Simulation summary

tetragonal IrCuZnGa(100) [No. 119], 5.7 Å film by r²SCAN+SOC (remark: doubtful) → N(E) within ~0.2 eV of EF 0.370 states/eV per atom
AgCuZn2 [R-3m], (11-20) surface, 8.2 Å film by r2SCAN meta-GGA (remark: doubtful) → N(E) within ~0.2 eV of EF 0.284 states/eV per atom
rock-salt ScAs [No. 225] by r2SCAN meta-GGA → N(E) within ~0.2 eV of EF 0.108 states/eV per atom
SrZn, (001) thin film, about 12 Å thick, with Si for the outermost Zn by DFT (PBEsol) (remark: doubtful: the cells may differ in a second way, such as a distortion that only some of them made, so their differences needn't come from the stated change) → N(E) within ~0.2 eV of EF 0.824 states/eV per atom
orthorhombic NiIn₂(100) [No. 70], 7.9 Å film by AM05 → N(E) within ~0.2 eV of EF 0.518 states/eV per atom
tetragonal Sc₅SbTe₄(100) [No. 87], 9.2 Å film by TASK → N(E) within ~0.2 eV of EF 0.565 states/eV per atom
NbSn2S6 [P-31m], sheet, 1 layer by r²SCAN+D3(BJ) → N(E) within ~0.2 eV of EF 0.226 states/eV per atom
MoIr₂, (001) thin film, about 11 Å thick ({0001} on the underlying hexagonal axes), with Ni for the outermost Ir by HSE06 hybrid DFT → N(E) within ~0.2 eV of EF 0.636 states/eV per atom